Crystal	Symmetry	Case	Theory	Remark	Result	measured
Au6CaSi2	P4/mmm	-	r2SCAN meta-GGA	-	resistivity–mean free path product along the worst axis 22.9 ×10⁻¹⁶ Ω m²	-
Ir3MnLa2Sb4	P-4m2	-	r2SCAN meta-GGA	-	per-atom electron population of the occupied La(5d) states 2.2; occupied La 5d band center relative to the Fermi level -2.55 eV; per-atom electron population of the occupied La(4f) states 0.2; occupied La 4f band center relative to the Fermi level -1.62 eV; per-atom electron population of the occupied Mn(3d) states 5.6; occupied Mn 3d band center relative to the Fermi level -3.35 eV	-
Pt2Pd6Mn	C2/m	-	r2SCAN meta-GGA	-	Mn–Pd nearest-neighbor distance 2.72 Å; Pd–Pt nearest-neighbor distance 2.73 Å; minimum Pd–Pd interatomic distance 2.75 Å	-
Pt2NiLa4	C2/m	-	r2SCAN meta-GGA	metallic, and in good metals electrons carry most of the heat	B/G 3.19; longitudinal wave velocity 2.89 km/s; speed of sound (transverse waves) 1.36 km/s; mean sound velocity v_m 1.53 km/s; Debye characteristic temperature 149 K; minimal lattice thermal conductivity (k_min) 0.33 W/mK	-
La3Ca2Sb3O14	R-3m	-	r2SCAN meta-GGA	-	per-atom electron population of the occupied La(5d) states 1.1; band center ε_5d − E_VBM of occupied La states -1.81 eV; per-atom electron population of the occupied La(4f) states 0.2; band center ε_4f − E_VBM of occupied La states -0.77 eV; per-atom electron population of the occupied Sb(5s) states 0.7; band center ε_5s − E_VBM of occupied Sb states -7.47 eV	-
C14H12Cl2OS	P1	-	r2SCAN+rVV10 shifted to the HSE06 gap	-	refractive index for 589 nm light polarised at an angle of 57° to the b-axis 1.77; refractive index for 589 nm light polarised at an angle of 41° to the b-axis 1.81; principal refractive index at 589 nm (axis inclined 19° to c) 1.92	-
Sn2Cu2Mg2La	R-3m	119Sn Mössbauer resonance	r2SCAN meta-GGA	-	Sn Mössbauer isomer shift with respect to CaSnO3 or SnO2 1.66 mm/s; Sn quadrupole splitting -0.29 mm/s; electric field gradient V_zz at Sn 3.48 ×10²¹ V/m²; asymmetry parameter η of the Sn EFG tensor 0.00	-
SnRuLa	C2/m	-	r2SCAN meta-GGA	-	σ_abs/V for a small spherical nanoparticle in water at λ = 400–700 nm 13 μm²/μm³; σ_abs/V for a small spherical nanoparticle in water at λ = 700–1350 nm 5.0 μm²/μm³	-
Fe3CoCa2Sr2O12	Pm	-	r2SCAN+U	-	electric field gradient V_zz at Co 13.4 ×10²¹ V/m²; asymmetry parameter η of the Co EFG tensor 0.15; Co quadrupolar coupling constant C_Q (absolute value) 136 MHz; highest NQR transition frequency for Co 29.2 MHz	-
tetragonal calcium disilicide	-	-	r2SCAN meta-GGA	-	formation energy per atom -0.4 eV/atom	CaSi2 (C12, R-3m): formation enthalpy -151 kJ/mol, or -0.522 eV/atom (298 K)
Pd2CuGa	P4/mmm	-	r2SCAN meta-GGA	-	cell volume per atom 14 A^3/atom	-
Al5ZnCo4	P4/mmm	-	r2SCAN meta-GGA	-	Drude plasma frequency 3.74 eV; √⟨v_F²⟩ 5.30 ×10⁵ m/s; ρ·λ 19.3 ×10⁻¹⁶ Ω m²; minimum plasma frequency 2.08 eV; highest plasma frequency ω_p in any direction 4.34 eV; ρ × λ (best axis) 14.6 ×10⁻¹⁶ Ω m²	-
CaRh2In5	Immm	-	r2SCAN meta-GGA	-	spectral width of the hyperbolic regime 0.00 eV; mean ε2 over 800–2500 nm (interband only, no Drude term) 40	-
Ag2GdSi2	I4/mmm	-	r2SCAN meta-GGA	metallic, and in good metals electrons carry most of the heat	B/G 1.75; longitudinal wave velocity 4.89 km/s; speed of sound (transverse waves) 2.78 km/s; mean sound velocity v_m 3.09 km/s; Debye characteristic temperature 348 K; minimal lattice thermal conductivity (k_min) 0.83 W/mK	-
Ir8Ca4P7	P21/m	-	r2SCAN meta-GGA	-	DOS at E_F 0.40 per eV per atom	-
AuPtY2	P21/m	-	r2SCAN meta-GGA	-	elastic stiffness C11 134 GPa; elastic stiffness C12 97.6 GPa; elastic stiffness C13 77.0 GPa; elastic stiffness C22 138 GPa; elastic stiffness C23 81.8 GPa; elastic stiffness C33 124 GPa	-